Simulation summary

Q: What does r2SCAN-D4/SMD//B3LYP-D4 give for aqueous Hf-O scission with H₃PO₄ as the etching species (Hf(OH)₃-OHf(OH)₃ cluster for HfO₂) (microsolvated by 3 extra waters, 1 mol/L etchant, metal binds the entering ligand first) (remark: this method missed its lab check; includes the metal's uptake of water; the metal may hold too few waters; forms with a further bridge, which can be much lower, were left out)?
A: The Gibbs free energy of association of the separated reactants into the reactant complex at 25 °C is -107.3 kJ mol⁻¹, the ΔG of TS1 for Hf-O bond formation at 25 °C with respect to the separate reactants is -96.0 kJ mol⁻¹, the relative free energy of the pre-cleavage intermediate carrying a new non-aqua ligand on the metal (25 °C, sum of isolated reactants set to zero) is -144.2 kJ mol⁻¹, the relative free energy of TS2 at 25 °C (Hf-O cleavage, separated reactants taken as zero) is -107.3 kJ mol⁻¹ and the Gibbs energy ΔG of the post-reactive complex relative to the reactants at infinite separation (25 °C) is -111.5 kJ mol⁻¹.

Q: What does LC-ωPBE-D3(BJ)/SMD//B3LYP-D4 give for the breaking of the Al-O bond in a cluster model of Al₂O₃, AlCl₂(H₂O)-OAl(OH)₂(H₂O), on reaction with OH⁻ in the aqueous phase (hydrolytic pathway, 1 M etchant, 3 added explicit waters) (remark: this method missed its lab check; includes the metal's uptake of water; the metal may hold too few waters; forms with a further bridge, which can be much lower, were left out)?
A: The Gibbs free energy of association of the separated reactants into the reactant complex at 25 °C is -63.7 kJ mol⁻¹, the activation free energy ΔG‡ for breaking the Al-O bond at 25 °C (referenced to infinitely separated reactants) is -39.7 kJ mol⁻¹ and the Gibbs energy ΔG of the post-reactive complex relative to the reactants at infinite separation (25 °C) is -60.8 kJ mol⁻¹.

Q: What does PBE0-D3(BJ)/SMD//B3LYP-D4 give for the splitting of SiH(GeH₃)₂-GeH₃ (model cluster for SiGe) at its Si–Ge bond by the HF₂⁻ anion together with the NH₄⁺ cation in aqueous medium (associative mechanism, 3 additional explicit waters, preformed etchant complex at 1 mol/L) (remark: this method missed its lab check)?
A: The Gibbs free energy of association of the separated reactants into the reactant complex at 25 °C is 24.1 kJ mol⁻¹, the Gibbs energy change at 25 °C on going from the separated reactants to transition state 1 (Si-F formation accompanied by 2 H transfers) is 76.1 kJ mol⁻¹, the Gibbs free energy of the first intermediate (adduct) relative to the separated reactants at 25 °C is 67.9 kJ mol⁻¹, the relative Gibbs energy ΔG of INT2 (bond cleaved, incoming group bound to the central atom, 25 °C, separated reactants as zero) is 100.7 kJ mol⁻¹, the Gibbs free energy change at 25 °C from the isolated reactants to the third transition state (transfer of hydrogen) is 104.3 kJ mol⁻¹ and the Gibbs energy ΔG of the post-reactive complex relative to the reactants at infinite separation (25 °C) is -8.4 kJ mol⁻¹.

Q: What does ωB97M-V/C-PCM//B3LYP-D4 give for H₂F₃⁻ attack on Si(OH)₂F-OH in aqueous solution with Si–O bond cleavage (3 added explicit waters, c(etchant) = 1 mol/L, along the associative path) (remark: this method missed its lab check)?
A: The Gibbs free energy of association of the separated reactants into the reactant complex at 25 °C is 6.0 kJ mol⁻¹, the ΔG of TS1 for Si-F bond formation at 25 °C with respect to the separate reactants is 33.1 kJ mol⁻¹, the Gibbs free energy of the first intermediate (adduct) relative to the separated reactants at 25 °C is 7.9 kJ mol⁻¹, the Gibbs free energy change from the isolated reactants to the second transition state (involving 3 H transfers) at 25 °C is 30.3 kJ mol⁻¹, the relative free energy at 25 °C of the adduct formed as the second intermediate, with the sum of the isolated reactants set to zero is 14.0 kJ mol⁻¹ and the ΔG‡ for Si-O bond cleavage via TS3 measured from the separated reactants at 25 °C is 16.9 kJ mol⁻¹.

Task: estimate the PBE0-D3(BJ)/SMD//B3LYP-D4 result for Ti–O bond cleavage in Ti(OH)₃-OTi(OH)₃ (a cluster model of TiO₂) by aqueous NH₂OH attacking through its O atom (microsolvated by 3 extra waters, 1 mol/L etchant, metal binds the entering ligand first) (remark: this method missed its lab check; includes the metal's uptake of water; the metal may hold too few waters; forms with a further bridge, which can be much lower, were left out).
Answer: Gibbs free energy of association of the separated reactants into the reactant complex at 25 °C -4.3 kJ mol⁻¹, ΔG at 25 °C from the separated reactants to the first transition state (Ti–O bond formation with hydrogen transfer) 12.6 kJ mol⁻¹, relative free energy of the pre-cleavage intermediate carrying a new non-aqua ligand on the metal (25 °C, sum of isolated reactants set to zero) -1.0 kJ mol⁻¹, relative free energy of TS2 at 25 °C (Ti-O cleavage, separated reactants taken as zero) 42.2 kJ mol⁻¹ and Gibbs energy ΔG of the post-reactive complex relative to the reactants at infinite separation (25 °C) 22.2 kJ mol⁻¹

Q: What does DLPNO-CCSD(T)/CBS//B3LYP-D4 plus ωB97M-V/SMD solvation give for the aqueous reaction Si(OH)₃-N(SiH₃)₂ + HF + H₃O⁺ (Si–N cleavage, silicon nitride cluster model) (associative mechanism, 3 additional explicit waters, preformed etchant complex at 1 mol/L) (remark: this method missed its lab check)?
A: The Gibbs free energy of association of the separated reactants into the reactant complex at 25 °C is 19.4 kJ mol⁻¹.

Task: estimate the ωB97M-V/SMD//B3LYP-D4 result for wet-chemical Si-Si bond oxidation by aqueous peracetic acid in a Si(OH)₃-SiF₃ cluster representing silicon (explicit solvation by 3 extra waters, 1 molar etchant, oxidation in more than one elementary step) (remark: this method missed its lab check).
Answer: Gibbs free energy of association of the separated reactants into the reactant complex at 25 °C 8.5 kJ mol⁻¹, ΔG at 25 °C from the separated reactants to the first transition state (Si–O bond formation with hydrogen transfer) 24.5 kJ mol⁻¹, ΔG(INT) vs. separated reactants (bond intact, 25 °C) 9.7 kJ mol⁻¹, free energy of the second transition state (Si–O bond forming, Si–Si and O–O bonds breaking, hydrogen transfer) with respect to the isolated reactants at 25 °C 31.6 kJ mol⁻¹ and Gibbs energy ΔG of the post-reactive complex relative to the reactants at infinite separation (25 °C) -576.5 kJ mol⁻¹

Q: What does PBE0-D3(BJ)/SMD//B3LYP-D4 give for the aqueous cleavage of the Cd-S bond of Cd(OH)(H2O)2-SH (a cluster model of CdS) by HBr (3 further explicit waters, etchant at 1 mol/L, its parts already together, a path on which the metal first binds the new group) (remark: this method missed its lab check; includes the metal's uptake of water; the metal may hold too few waters)?
A: The Gibbs free energy of association of the separated reactants into the reactant complex at 25 °C is -66.7 kJ mol⁻¹, the ΔG of TS1 for Cd-Br bond formation at 25 °C with respect to the separate reactants is -58.4 kJ mol⁻¹, the relative free energy of the pre-cleavage intermediate carrying a new non-aqua ligand on the metal (25 °C, sum of isolated reactants set to zero) is -93.0 kJ mol⁻¹, the relative free energy of TS2 at 25 °C (Cd-S cleavage, separated reactants taken as zero) is -30.3 kJ mol⁻¹ and the Gibbs energy ΔG of the post-reactive complex relative to the reactants at infinite separation (25 °C) is -38.6 kJ mol⁻¹.

Task: estimate the LC-ωPBE-D3(BJ)/SMD//B3LYP-D4 result for Si–O scission by H₃PO₄(aq) + H₃O⁺(aq) in the Si(OH)₃-OGe(OH)₃ cluster representing the oxide of SiGe (associative mechanism, 3 additional explicit waters, preformed etchant complex at 1 mol/L) (remark: this method missed its lab check).
Answer: Gibbs free energy of association of the separated reactants into the reactant complex at 25 °C 19.9 kJ mol⁻¹, Gibbs free energy of the first intermediate (adduct) relative to the separated reactants at 25 °C 46.0 kJ mol⁻¹, ΔG of TS2 vs. separated reactants (H transfer, 25 °C) 55.4 kJ mol⁻¹, relative free energy at 25 °C of the adduct formed as the second intermediate, with the sum of the isolated reactants set to zero 55.4 kJ mol⁻¹ and Gibbs energy ΔG of the post-reactive complex relative to the reactants at infinite separation (25 °C) 25.1 kJ mol⁻¹

Task: estimate the ωB97M-V/SMD//B3LYP-D4 result for the aqueous HCl etching step breaking the Ti-N bond of Ti(NH₂)₃-NHTi(NH₂)₃ (cluster model of nitrogen-rich titanium nitride) (direct mechanism with no adduct intermediate, 3 additional explicit waters, preformed etchant complex at 1 mol/L) (remark: this method missed its lab check; includes the metal's uptake of water; the metal may hold too few waters; forms with a further bridge, which can be much lower, were left out).
Answer: Gibbs free energy of association of the separated reactants into the reactant complex at 25 °C -439.3 kJ mol⁻¹, activation free energy ΔG‡ for breaking the Ti-N bond at 25 °C (referenced to infinitely separated reactants) -367.7 kJ mol⁻¹ and Gibbs energy ΔG of the post-reactive complex relative to the reactants at infinite separation (25 °C) -416.3 kJ mol⁻¹

Q: What does ωB97M-V/SMD//B3LYP-D4 give for the wet-etch step cleaving the Si-H bond of Si(GeH₃)₃-H (SiGe cluster model) with F⁻ and NH₄⁺ in water (associative mechanism, 3 additional explicit waters, preformed etchant complex at 1 mol/L) (remark: this method missed its lab check)?
A: The Gibbs free energy of association of the separated reactants into the reactant complex at 25 °C is 25.7 kJ mol⁻¹, the ΔG of TS1 for Si-F bond formation at 25 °C with respect to the separate reactants is 73.4 kJ mol⁻¹, the ΔGIM relative to the sum of the isolated reactants (adduct intermediate, T = 25 °C) is 55.0 kJ mol⁻¹, the ΔG‡ of TS2 (Si–H scission with H transfer, 25 °C) measured from the separated reactants is 105.3 kJ mol⁻¹ and the Gibbs energy ΔG of the post-reactive complex relative to the reactants at infinite separation (25 °C) is -1.7 kJ mol⁻¹.

Task: estimate the ωB97M-V/SMD//B3LYP-D4 result for the aqueous cleavage of the Si-O bond of SiF-O at a corner of the prism Si6O9, on the edge between its two triangles, whose other corners bear H (a cluster model of SiO2) by HF2⁻ (3 added explicit waters, c(etchant) = 1 mol/L, along the associative path) (remark: this method missed its lab check).
Answer: Gibbs free energy of association of the separated reactants into the reactant complex at 25 °C 29.8 kJ mol⁻¹, ΔG of TS1 for Si-F bond formation at 25 °C with respect to the separate reactants 35.3 kJ mol⁻¹, Gibbs free energy of the first intermediate (adduct) relative to the separated reactants at 25 °C 10.2 kJ mol⁻¹, Gibbs free energy of TS2 (Si–F bond formation with H transfer) relative to the separated reactants at 25 °C 18.6 kJ mol⁻¹, relative free energy at 25 °C of the adduct formed as the second intermediate, with the sum of the isolated reactants set to zero 12.3 kJ mol⁻¹ and G_rel of the 3rd intermediate (adduct, T = 25 °C, zero at isolated reactants) -2.8 kJ mol⁻¹

Task: estimate the r2SCAN-D4/SMD//B3LYP-D4 result for Si–Ge bond scission in aqueous SiH(GeH₃)(OH)-GeH₃, a molecular model of SiGe, by H2O with the aid of H₃PO₄ (3 more waters included explicitly, 1 mol dm⁻³ etchant, proceeds directly with no adduct) (remark: this method missed its lab check).
Answer: Gibbs free energy of association of the separated reactants into the reactant complex at 25 °C 10.3 kJ mol⁻¹, ΔG‡(TS1) from separated reactants for Si–O formation, Si–Ge cleavage and H transfer at 25 °C 90.7 kJ mol⁻¹, intermediate free energy referenced to the free reactants (bond broken, entering group bonded to the centre, 25 °C) 72.1 kJ mol⁻¹, Gibbs free energy change from the isolated reactants to the second transition state (involving 2 H transfers) at 25 °C 61.2 kJ mol⁻¹ and Gibbs energy ΔG of the post-reactive complex relative to the reactants at infinite separation (25 °C) -53.9 kJ mol⁻¹

Task: estimate the LC-ωPBE-D3(BJ)/SMD//B3LYP-D4 result for the breaking by water, helped by H₃PO₄, of the Si-Si bond of an edge SiH(OH)-Si on a ten-atom silicon cage capped with H (a (100)-face cluster model of silicon), in aqueous solution (3 added explicit waters, c(etchant) = 1 mol/L, along the associative path) (remark: this method missed its lab check).
Answer: Gibbs free energy of association of the separated reactants into the reactant complex at 25 °C 7.1 kJ mol⁻¹, Gibbs free energy of the first intermediate (adduct) relative to the separated reactants at 25 °C 89.8 kJ mol⁻¹, Gibbs energy change from the separated reactants to transition state 2 (Si–Si bond scission) at 25 °C 111.8 kJ mol⁻¹, relative Gibbs energy ΔG of INT2 (bond cleaved, incoming group bound to the central atom, 25 °C, separated reactants as zero) 92.6 kJ mol⁻¹, Gibbs free energy of TS3 (2 H transfers) relative to the separated reactants at 25 °C 87.7 kJ mol⁻¹ and Gibbs energy ΔG of the post-reactive complex relative to the reactants at infinite separation (25 °C) -39.1 kJ mol⁻¹

Q: What does r2SCAN-D4/SMD//B3LYP-D4 give for aqueous Si-Si bond oxidation by H₂O₂ with added NH₃ in the SiHF₂-SiH₃ cluster used to model silicon (3 extra waters included explicitly, relative to the preassociated etchant at 1 M, multistep oxidation path) (remark: this method missed its lab check)?
A: The Gibbs free energy of association of the separated reactants into the reactant complex at 25 °C is 22.5 kJ mol⁻¹, the ΔG at 25 °C from the separated reactants to the first transition state (Si–O bond formation with hydrogen transfer) is 24.0 kJ mol⁻¹, the ΔGIM relative to the sum of the isolated reactants (adduct intermediate, T = 25 °C) is -19.3 kJ mol⁻¹, the free energy of the second transition state (Si–O bond forming, Si–Si and O–O bonds breaking, hydrogen transfer) with respect to the isolated reactants at 25 °C is -24.6 kJ mol⁻¹ and the Gibbs energy ΔG of the post-reactive complex relative to the reactants at infinite separation (25 °C) is -557.7 kJ mol⁻¹.

Task: estimate the DLPNO-CCSD(T)/CBS//B3LYP-D4 plus ωB97M-V/SMD solvation result for Al-O bond scission in Al(OH)₂(H₂O)-OSi(OH)₃ (Al silicate cluster model) by aqueous HF in the presence of H₃O⁺ (3 extra explicit H2O, [preassociated etchant] = 1 M, via initial coordination of the entering group to the metal) (remark: this method missed its lab check; includes the metal's uptake of water; the metal may hold too few waters; forms with a further bridge, which can be much lower, were left out).
Answer: Gibbs free energy of association of the separated reactants into the reactant complex at 25 °C -61.0 kJ mol⁻¹ and ΔG‡ for Al-O bond cleavage via TS3 measured from the separated reactants at 25 °C -34.4 kJ mol⁻¹

Q: What does ωB97M-V/SMD//B3LYP-D4 give for the splitting of Y(OH)F(H₂O)-OY(OH)₂(H₂O) (Y₂O₃ model cluster) at the Y–O bond by H₂O₂ (its O–O bond remaining unbroken) under aqueous conditions (microsolvated by 3 extra waters, 1 mol/L etchant, metal binds the entering ligand first) (remark: this method missed its lab check; includes the metal's uptake of water; the metal may hold too few waters; forms with a further bridge, which can be much lower, were left out)?
A: The Gibbs free energy of association of the separated reactants into the reactant complex at 25 °C is -85.0 kJ mol⁻¹, the ΔG at 25 °C from the separated reactants to the first transition state (Y–O bond formation with hydrogen transfer) is -68.8 kJ mol⁻¹, the relative free energy of the pre-cleavage intermediate carrying a new non-aqua ligand on the metal (25 °C, sum of isolated reactants set to zero) is -105.0 kJ mol⁻¹, the relative free energy of TS2 at 25 °C (Y-O cleavage, separated reactants taken as zero) is -60.9 kJ mol⁻¹ and the Gibbs energy ΔG of the post-reactive complex relative to the reactants at infinite separation (25 °C) is -74.5 kJ mol⁻¹.

Task: estimate the ωB97M-V/SMD//B3LYP-D4 result for the aqueous cleavage of the Si-Si bond of SiH(SiH3)2-SiH3 (a cluster model of silicon) by HF2⁻ (4 further explicit waters, etchant at 1 mol/L, associative path) (remark: this method missed its lab check).
Answer: Gibbs free energy of association of the separated reactants into the reactant complex at 25 °C 24.1 kJ mol⁻¹, Gibbs energy change at 25 °C on going from the separated reactants to transition state 1 (Si-F formation accompanied by 2 H transfers) 72.8 kJ mol⁻¹, ΔGIM relative to the sum of the isolated reactants (adduct intermediate, T = 25 °C) 64.4 kJ mol⁻¹, ΔG(25 °C) for separated reactants → TS2 (2 H transfers accompanying Si–Si cleavage) 120.5 kJ mol⁻¹ and Gibbs energy ΔG of the post-reactive complex relative to the reactants at infinite separation (25 °C) -52.7 kJ mol⁻¹

Q: What does ωB97M-V/C-PCM//B3LYP-D4 give for the splitting of the Si–O linkage of Si(NH₂)₂(OH)-OSiH₃ (a molecular model of silicon oxynitride) by H₃PO₄ acting with the H₃O⁺ cation in aqueous media (associative mechanism, 3 additional explicit waters, preformed etchant complex at 1 mol/L) (remark: this method missed its lab check)?
A: The Gibbs free energy of association of the separated reactants into the reactant complex at 25 °C is -15.5 kJ mol⁻¹, the ΔG at 25 °C from the separated reactants to the first transition state (Si–O bond formation with hydrogen transfer) is -6.6 kJ mol⁻¹, the Gibbs free energy of the first intermediate (adduct) relative to the separated reactants at 25 °C is -29.6 kJ mol⁻¹, the ΔG of TS2 vs. separated reactants (H transfer, 25 °C) is -13.1 kJ mol⁻¹, the relative free energy at 25 °C of the adduct formed as the second intermediate, with the sum of the isolated reactants set to zero is -25.8 kJ mol⁻¹ and the Gibbs free energy change at 25 °C from the isolated reactants to the third transition state (transfer of hydrogen) is -2.5 kJ mol⁻¹.

Q: What does r2SCAN-D4/SMD//B3LYP-D4 give for aqueous Cd-S scission with H₃PO₄ as the etching species (Cd(OH)(H₂O)₂-SH cluster for CdS) (3 more waters included explicitly, 1 mol dm⁻³ etchant, proceeds directly with no adduct) (remark: this method missed its lab check; includes the metal's uptake of water; the metal may hold too few waters)?
A: The Gibbs free energy of association of the separated reactants into the reactant complex at 25 °C is -54.4 kJ mol⁻¹, the Gibbs energy of the transition state relative to the separated reactants (2 Cd-O bonds form and Cd-S breaks, 25 °C) is -10.9 kJ/mol and the Gibbs energy ΔG of the post-reactive complex relative to the reactants at infinite separation (25 °C) is -14.9 kJ mol⁻¹.

Task: estimate the LC-ωPBE-D3(BJ)/SMD//B3LYP-D4 result for the Si–C bond-breaking reaction of Si(OH)₂F-CH₂SiH₃ (a cluster modeling SiC or SiCO) with NH₂O⁻ in water (3 added explicit waters, c(etchant) = 1 mol/L, along the associative path) (remark: this method missed its lab check).
Answer: Gibbs free energy of association of the separated reactants into the reactant complex at 25 °C -33.3 kJ mol⁻¹, Gibbs energy change at 25 °C on going from the separated reactants to transition state 1 (Si-O formation accompanied by 2 H transfers) 32.4 kJ mol⁻¹, Gibbs free energy of the first intermediate (adduct) relative to the separated reactants at 25 °C -7.8 kJ mol⁻¹, Gibbs energy of the Si–O bond-forming transition state (TS2) at 25 °C measured from the reactants at infinite separation 56.7 kJ mol⁻¹, relative free energy at 25 °C of the adduct formed as the second intermediate, with the sum of the isolated reactants set to zero 44.0 kJ mol⁻¹ and TS3 ΔG relative to infinitely separated reactants, Si-C cleavage and H transfer, 25 °C 110.4 kJ mol⁻¹

Q: What does PBE0-D3(BJ)/SMD//B3LYP-D4 give for the reaction in which H₂SO₅ oxidizes the Si-Si bond of the silicon model cluster SiH(SiH₃)(OH)-SiH₃ in water (3 extra waters included explicitly, relative to the preassociated etchant at 1 M, multistep oxidation path) (remark: this method missed its lab check)?
A: The Gibbs free energy of association of the separated reactants into the reactant complex at 25 °C is 12.5 kJ mol⁻¹, the ΔG at 25 °C from the separated reactants to the first transition state (Si–O bond formation with hydrogen transfer) is 65.1 kJ mol⁻¹, the ΔGIM relative to the sum of the isolated reactants (adduct intermediate, T = 25 °C) is 42.7 kJ mol⁻¹, the Gibbs energy of the second transition state relative to the separated reactants (2 Si-O bonds form, Si-Si breaks, O-O breaks and H transfer, 25 °C) is 77.8 kJ/mol and the Gibbs energy ΔG of the post-reactive complex relative to the reactants at infinite separation (25 °C) is -498.3 kJ mol⁻¹.

Task: estimate the PBE0-D3(BJ)/SMD//B3LYP-D4 result for Si–Ge bond scission in aqueous SiH(GeH₃)₂-GeH₃, a molecular model of SiGe, by H2O with the aid of NH₃ (3 more waters included explicitly, 1 mol dm⁻³ etchant, proceeds directly with no adduct) (remark: this method missed its lab check).
Answer: Gibbs free energy of association of the separated reactants into the reactant complex at 25 °C 26.4 kJ mol⁻¹, ΔG‡(TS1) from separated reactants for Si–O formation, Si–Ge cleavage and H transfer at 25 °C 76.1 kJ mol⁻¹, intermediate free energy referenced to the free reactants (bond broken, entering group bonded to the centre, 25 °C) 59.3 kJ mol⁻¹, ΔG of TS2 vs. separated reactants (H transfer, 25 °C) 66.4 kJ mol⁻¹ and Gibbs energy ΔG of the post-reactive complex relative to the reactants at infinite separation (25 °C) -10.5 kJ mol⁻¹

Q: What does ωB97M-V/C-PCM//B3LYP-D4 give for the rupture of the Si–N linkage upon OH⁻ attack on SiF₃–N(SiH₃)₂ (a molecular model of silicon nitride) in aqueous media (2 added explicit waters, c(etchant) = 1 mol/L, along the associative path) (remark: this method missed its lab check)?
A: The Gibbs free energy of association of the separated reactants into the reactant complex at 25 °C is 42.3 kJ mol⁻¹, the ΔGIM relative to the sum of the isolated reactants (adduct intermediate, T = 25 °C) is -100.6 kJ mol⁻¹, the free energy of the second transition state (Si–N bond breaking and 2 hydrogen transfers) with respect to the isolated reactants at 25 °C is -19.7 kJ mol⁻¹ and the Gibbs energy ΔG of the post-reactive complex relative to the reactants at infinite separation (25 °C) is -116.3 kJ mol⁻¹.

Q: What does LC-ωPBE-D3(BJ)/SMD//B3LYP-D4 give for the attack of HF on SiF₃-OTi(OH)₃ (a cluster representing titanium silicate) that breaks the Si–O bond in water (3 added explicit waters, c(etchant) = 1 mol/L, along the associative path) (remark: this method missed its lab check; includes the metal's uptake of water; the metal may hold too few waters; forms with a further bridge, which can be much lower, were left out)?
A: The Gibbs free energy of association of the separated reactants into the reactant complex at 25 °C is 4.0 kJ mol⁻¹, the ΔG of TS1 for Si-F bond formation at 25 °C with respect to the separate reactants is 19.7 kJ mol⁻¹, the Gibbs free energy of the first intermediate (adduct) relative to the separated reactants at 25 °C is -16.5 kJ mol⁻¹, the Gibbs free energy change from the isolated reactants to the second transition state (involving 2 H transfers) at 25 °C is 23.0 kJ mol⁻¹, the relative free energy at 25 °C of the adduct formed as the second intermediate, with the sum of the isolated reactants set to zero is 0.7 kJ mol⁻¹ and the free energy of the Si–O bond-forming transition state TS3 relative to the isolated reactants at 25 °C is 12.1 kJ mol⁻¹.

Task: estimate the r2SCAN-D4/SMD//B3LYP-D4 result for Si-Si bond scission of SiH₃-SiH₃ by water in aqueous solution (silicon cluster model) (neat H₂O, direct path not via an adduct, 2 added explicit H₂O) (remark: this method missed its lab check).
Answer: Gibbs free energy of association of the separated reactants into the reactant complex at 25 °C 21.9 kJ mol⁻¹, free-energy level of the transition state relative to the separated reactants, Si-O bond making with Si-Si scission and H transfer, 25 °C 138.5 kJ mol⁻¹ and Gibbs energy ΔG of the post-reactive complex relative to the reactants at infinite separation (25 °C) -51.0 kJ mol⁻¹

Task: estimate the PBE0-D3(BJ)/SMD//B3LYP-D4 result for the breaking of the Sn-O bond in a cluster model of SnO₂, Sn(OH)₃-OSn(OH)₃, on reaction with HF₂⁻ in the aqueous phase (microsolvated by 4 extra waters, 1 mol/L etchant, metal binds the entering ligand first) (remark: this method missed its lab check; includes the metal's uptake of water; the metal may hold too few waters; forms with a further bridge, which can be much lower, were left out).
Answer: Gibbs free energy of association of the separated reactants into the reactant complex at 25 °C -80.8 kJ mol⁻¹, ΔG at 25 °C from the separated reactants to the first transition state (Sn–F bond formation with hydrogen transfer) -59.2 kJ mol⁻¹, Gibbs free energy of the first intermediate (bond intact, new non-water ligand on the metal) relative to the separated reactants at 25 °C -116.3 kJ mol⁻¹, Gibbs free energy of TS2 (Sn–F bond formation with H transfer) relative to the separated reactants at 25 °C -77.1 kJ mol⁻¹, free energy of intermediate 2, with the bond unbroken and a new non-aqua ligand on the metal centre, relative to the isolated reactants at 25 °C -132.4 kJ mol⁻¹ and ΔG‡ for Sn-O bond cleavage via TS3 measured from the separated reactants at 25 °C -82.9 kJ mol⁻¹

Task: estimate the LC-ωPBE-D3(BJ)/SMD//B3LYP-D4 result for the Si–Si bond-breaking reaction in H2O solution between the NH₂O⁻ anion and an edge SiH₂-Si unit of the H-saturated Si10 cage representing a silicon (100) facet (3 added explicit waters, c(etchant) = 1 mol/L, along the associative path) (remark: this method missed its lab check).
Answer: Gibbs free energy of association of the separated reactants into the reactant complex at 25 °C 26.8 kJ mol⁻¹, ΔG of TS1 for Si-O bond formation at 25 °C with respect to the separate reactants 28.9 kJ mol⁻¹, Gibbs free energy of the first intermediate (adduct) relative to the separated reactants at 25 °C 12.5 kJ mol⁻¹, Gibbs energy change from the separated reactants to transition state 2 (Si–Si bond scission) at 25 °C 59.7 kJ mol⁻¹, relative Gibbs energy ΔG of INT2 (bond cleaved, incoming group bound to the central atom, 25 °C, separated reactants as zero) 26.8 kJ mol⁻¹ and G_rel of intermediate 3 (bond cleaved, new substituent on the central atom, 25 °C, zero at isolated reactants) 68.4 kJ mol⁻¹

Q: What does ωB97M-V/SMD//B3LYP-D4 give for Ge(OH)₃-OSiH₃ + F⁻(aq) (Ge–O cleavage, SiGe oxide cluster model) (no further explicit waters, etchant at 1 mol/L, associative path) (remark: this method missed its lab check; with so few waters the separated reactants lie too high, so the etchant seems too reactive)?
A: The Gibbs free energy of association of the separated reactants into the reactant complex at 25 °C is -36.6 kJ mol⁻¹, the ΔG of TS1 for Ge-F bond formation at 25 °C with respect to the separate reactants is -30.0 kJ mol⁻¹, the ΔGIM relative to the sum of the isolated reactants (adduct intermediate, T = 25 °C) is -77.1 kJ mol⁻¹, the relative free energy of TS2 at 25 °C (Ge-O cleavage, separated reactants taken as zero) is -4.6 kJ mol⁻¹ and the Gibbs energy ΔG of the post-reactive complex relative to the reactants at infinite separation (25 °C) is -21.1 kJ mol⁻¹.

Q: What does PBE0-D3(BJ)/SMD//B3LYP-D4 give for the aqueous cleavage of the Si-N bond of Si(OSiH3)(NH2)2-NHSiH3 (a cluster model of silicon oxynitride) by two HF (3 further explicit waters, etchant at 1 mol/L, its parts already together, associative path) (remark: this method missed its lab check)?
A: The Gibbs free energy of association of the separated reactants into the reactant complex at 25 °C is -7.9 kJ mol⁻¹, the ΔG of TS1 for Si-F bond formation at 25 °C with respect to the separate reactants is 9.5 kJ mol⁻¹, the Gibbs free energy of the first intermediate (adduct) relative to the separated reactants at 25 °C is -40.7 kJ mol⁻¹, the Gibbs free energy change from the isolated reactants to the second transition state (involving 2 H transfers) at 25 °C is -40.9 kJ mol⁻¹, the relative free energy at 25 °C of the adduct formed as the second intermediate, with the sum of the isolated reactants set to zero is -59.3 kJ mol⁻¹ and the free energy of the Si–O bond-forming transition state TS3 relative to the isolated reactants at 25 °C is -34.0 kJ mol⁻¹.

Task: estimate the r2SCAN-D4/SMD//B3LYP-D4 result for the aqueous cleavage of the Si-O bond of Si(CH3)(OH)2-OSiH3 (a cluster model of a low-k organosilicate) by HF2⁻ (6 further explicit waters, etchant at 1 mol/L, associative path) (remark: this method missed its lab check).
Answer: Gibbs free energy of association of the separated reactants into the reactant complex at 25 °C 11.4 kJ mol⁻¹, ΔG of TS1 for Si-F bond formation at 25 °C with respect to the separate reactants 58.2 kJ mol⁻¹, ΔGIM relative to the sum of the isolated reactants (adduct intermediate, T = 25 °C) 42.9 kJ mol⁻¹, ΔG(TS2, Si–O cleavage + H transfer) vs. separated reactants at 25 °C 50.6 kJ mol⁻¹ and Gibbs energy ΔG of the post-reactive complex relative to the reactants at infinite separation (25 °C) 6.3 kJ mol⁻¹

Task: estimate the r2SCAN-D4/SMD//B3LYP-D4 result for the reaction in which H₂SO₅ oxidizes the Si-Si bond of the silicon model cluster SiH(OH)₂-SiH₃ in water (extra explicit H2O: 3, etchant: 1 M and preassociated, oxidation: single-step) (remark: this method missed its lab check).
Answer: Gibbs free energy of association of the separated reactants into the reactant complex at 25 °C 9.3 kJ mol⁻¹, Gibbs energy of the transition state relative to the separated reactants (2 Si-O bonds form, Si-Si breaks, O-O breaks and 3 H transfers, 25 °C) 60.3 kJ mol⁻¹ and Gibbs energy ΔG of the post-reactive complex relative to the reactants at infinite separation (25 °C) -530.5 kJ mol⁻¹